DFT results

Calculations on CsTlClBr(110) (P4mm, #99) (film thickness 10.3 Å) with PBEsol yield an electron affinity of 2.13 eV. With RPBE, we obtain for BAlAsSb(11-20) (R3m, #160) (film thickness 5.8 Å) an electron affinity of 4.01 eV. With LDA, we obtain for a nanosheet of Janus SnSSe (thickness of 2 layers) (remark: doubtful) an electron affinity of 5.29 eV. With LDA, we obtain for the (11-20) surface of In2AlAs3 (P3m1) (6.4 Å film) an electron affinity of 4.83 eV. With PBE, we obtain for a nanosheet of InS (indium monosulfide) an electron affinity of 4.41 eV. Calculations on the (010) surface of GeSiO4 (P21/c) (8.7 Å film) with r²SCAN yield an electron affinity of 5.47 eV. With HSE06@PBE, we obtain for InAlSb<sub>2</sub>(11-20) (P3m1, #156) (film thickness 4.5 Å) an electron affinity of 3.50 eV. With PBEsol, we obtain for PbHfS<sub>3</sub>(010) (Pnma, #62) (film thickness 3.8 Å) an electron affinity of 4.34 eV. With LDA, we obtain for a nanosheet of Li<sub>3</sub>AlGa<sub>2</sub>S<sub>6</sub> (C2, #5) (thickness of 3 layers) an electron affinity of 4.87 eV. Calculations on 1T-palladium ditelluride(10-10) (film thickness 3.5 Å) with PBEsol yield an electron affinity of 4.41 eV. With rVV10, we obtain for rock-salt cesium chloride(001) (film thickness 3.5 Å) an electron affinity of 1.46 eV. Calculations on tetragonal barium tungstate(001) (film thickness 9.7 Å) with PBE yield an electron affinity of 2.45 eV. With HSE06, we obtain for the (010) surface of Ga2AlAs2Sb (Cm) (6.3 Å film) an electron affinity of 4.54 eV. In experiments on CuSbS2 (Pnma), the electron affinity is 3.43 eV (XPS). Calculations on chalcostibite copper antimony disulfide(010) (film thickness 9.6 Å) with PBE yield an electron affinity of 4.31 eV. With PBE+D3(BJ), we obtain for a nanosheet of Sb<sub>2</sub>Te<sub>3</sub> (antimony telluride) (Pnma, #62) (thickness of 2 layers) an electron affinity of 4.07 eV. Calculations on a nanosheet of W<sub>2</sub>S<sub>3</sub>Se (Cm, #8) (thickness of 2 layers) with r2SCAN+rVV10 (remark: doubtful) yield an electron affinity of 4.48 eV. Calculations on a thin (001)-oriented layer of ZrSiO<sub>4</sub> (zirconium silicate) (about 8 Å thick, with selenium in place of the outermost oxygen) with PBE yield an electron affinity of 4.40 eV. With PBE+D3, we obtain for Ag<sub>3</sub>Br<sub>2</sub>I(110) (I4/mmm, #139) (film thickness 8.7 Å) an electron affinity of 3.97 eV. With LDA, we obtain for a nanosheet of Bi<sub>2</sub>Te<sub>2</sub>Se (R-3m, #166) (thickness of 2 layers) an electron affinity of 4.87 eV. With LDA, we obtain for the (010) surface of Sr3Ca2O5 (C2/m) (5.2 Å film) an electron affinity of 2.06 eV. Calculations on InGaAsSb(11-20) (P3m1, #156) (film thickness 8.6 Å) with r²SCAN yield an electron affinity of 3.82 eV. With HSE03, we obtain for SnSi<sub>3</sub>(11-20) (P3m1, #156) (H-passivated thin film, t = 6.1 Å) an electron affinity of 2.94 eV. Calculations on a nanosheet of WSeTe with PBE (remark: doubtful) yield an electron affinity of 3.24 eV. With PBEsol, we obtain for the (11-20) surface of GaAlPSb (R3m) (6.1 Å film) an electron affinity of 5.01 eV.